Computed values

* Cu$_{4}$Se$_{4}$Ti (space group I-42m): r2SCAN refractive index n$_{⊥}$ for polarisation normal to c 3.116, refractive index for polarisation parallel to the c-axis 3.151
* AlCdSbTe (space group R3m): r²SCAN and r²SCAN+rVV10 refractive index n$_{⊥}$ for polarisation normal to c 2.973, refractive index for polarisation parallel to the c-axis 3.034
* GeLi$_{2}$S$_{4}$Zn (space group Pc): r2SCAN n$_{z}$ 2.107, refractive index for light polarized along the b axis 2.155, refractive index for light polarized along the a axis 2.156
* potassium niobate (KNbO$_{3}$) (space group Amm2): r2SCAN refractive index for light polarized along the a axis 2.302, refractive index for light polarized along the b axis 2.207, refractive index for polarisation parallel to the c-axis 2.124 [observed: refractive index = 2.33 (perovskite, single crystal, at 514 nm, in the basal plane, 298 K), refractive index = 2.17 (single crystal, along c, n3)]
* ordered Mg$_{0.5}$Cd$_{0.5}$Te$_{0.75}$Se$_{0.25}$ (space group C2): r²SCAN and r²SCAN+rVV10 index of refraction (polarization at polar angle 42° from z, azimuth 180° from x) 2.417, refractive index for light polarized along the b axis 2.418, index of refraction (polarization at polar angle 48° from z, azimuth 0° from x) 2.421
* B$_{3}$O$_{6}$Sb (space group C2): r2SCAN refractive index for light polarized along the b axis 1.718, index of refraction (polarization at polar angle 39° from z, azimuth 0° from x) 1.769, index of refraction (polarization at polar angle 51° from z, azimuth 180° from x) 1.914
* Re2O5(SO4)2 (space group Pba2): r²SCAN and r²SCAN+rVV10 refractive index for light polarized along the a axis 1.810, refractive index for light polarized along the b axis 1.874, refractive index for polarisation parallel to the c-axis 1.685
* AuInSe2 (space group I-42m): r2SCAN refractive index n$_{⊥}$ for polarisation normal to c 2.683, refractive index for polarisation parallel to the c-axis 2.526
* magnesium sulfide (MgS) (space group R3m): r2SCAN refractive index n$_{⊥}$ for polarisation normal to c 1.934, refractive index for polarisation parallel to the c-axis 1.948 [observed: MgS (B1, Fm-3m): refractive index = 2.271 (at 589 nm); MgS (halite type, Fm-3m): refractive index = 2.272 (at 589 nm)]
* HgTe (space group P3221): r²SCAN and r²SCAN+rVV10 refractive index n$_{⊥}$ for polarisation normal to c 3.627, refractive index for polarisation parallel to the c-axis 4.178 [observed: HgTe (F-43m): refractive index = 3.7]
* quartz-type BAsO4 (space group P3121): r2SCAN refractive index n$_{⊥}$ for polarisation normal to c 1.740, refractive index for polarisation parallel to the c-axis 1.775 [observed: BAsO4 (I-4): refractive index = 1.681 (at 589 nm, in the basal plane), refractive index = 1.69 (at 589 nm, along c)]
* wurtzite magnesium telluride (space group P6$_{3}$mc): r²SCAN and r²SCAN+rVV10 refractive index n$_{⊥}$ for polarisation normal to c 2.219, refractive index for polarisation parallel to the c-axis 2.241
* Ba$_{4}$CCaCu$_{2}$O$_{9}$ (space group Amm2): r2SCAN (remark: Its Cu is formally divalent, but has no moment here. Opposed spins weren't tried, and may lie lower and have a far wider gap, so this state and its values may be false) refractive index for light polarized along the a axis 1.952, refractive index for light polarized along the b axis 2.040, refractive index for polarisation parallel to the c-axis 2.064
* zinc indium selenide (ZnIn$_{2}$Se$_{4}$) (space group P-42m): r²SCAN and r²SCAN+rVV10 refractive index n$_{⊥}$ for polarisation normal to c 2.628, refractive index for polarisation parallel to the c-axis 2.623
* CaN$_{10}$Si$_{7}$ (space group Pc): r2SCAN refractive index for light polarized along the b axis 1.961, index of refraction (polarization at polar angle 24° from z, azimuth 0° from x) 1.963, index of refraction (polarization at polar angle 66° from z, azimuth 180° from x) 1.981
* sodium tetrachlorogallate (NaGaCl$_{4}$) (space group P2$_{1}$2$_{1}$2$_{1}$): r²SCAN and r²SCAN+rVV10 refractive index for light polarized along the a axis 1.646, refractive index for light polarized along the b axis 1.640, refractive index for polarisation parallel to the c-axis 1.635
* GaVO4 (space group I-4): r2SCAN refractive index n$_{⊥}$ for polarisation normal to c 1.665, refractive index for polarisation parallel to the c-axis 1.680
* C7H3N2NaO6 (space group P3121): r²SCAN and r²SCAN+rVV10 refractive index n$_{⊥}$ for polarisation normal to c 1.664, refractive index for polarisation parallel to the c-axis 1.692
* CoSi3P3 (space group P21): r2SCAN refractive index for light polarized along the b axis 3.984, index of refraction (polarization at polar angle 81° from z, azimuth 0° from x) 4.036, index of refraction (polarization at polar angle 9° from z, azimuth 180° from x) 4.095
* Na$_{2}$O$_{8}$Si$_{3}$Zn (space group P2$_{1}$): r2SCAN index of refraction (polarization at polar angle 38° from z, azimuth 0° from x) 1.561, refractive index for light polarized along the b axis 1.577, index of refraction (polarization at polar angle 52° from z, azimuth 180° from x) 1.585
* Mg$_{3}$S$_{2}$Se (space group Cc): r2SCAN index of refraction (polarization at polar angle 89° from z, azimuth 0° from x) 1.982, refractive index for light polarized along the b axis 1.983, index of refraction (polarization at polar angle 1° from z, azimuth 180° from x) 1.984
* GeO$_{6}$SiSn (space group P312): r2SCAN refractive index n$_{⊥}$ for polarisation normal to c 1.971, refractive index for polarisation parallel to the c-axis 1.938
* C$_{4}$H$_{12}$AgNS$_{5}$ (space group Cc): r2SCAN index of refraction (polarization at polar angle 66° from z, azimuth 0° from x) 1.756, refractive index for light polarized along the b axis 1.812, index of refraction (polarization at polar angle 24° from z, azimuth 180° from x) 2.028
* ordered Mg$_{0.5}$Hg$_{0.5}$Se (space group Pmn2$_{1}$): r²SCAN and r²SCAN+rVV10 refractive index for light polarized along the a axis 2.660, refractive index for light polarized along the b axis 2.539, refractive index for polarisation parallel to the c-axis 2.559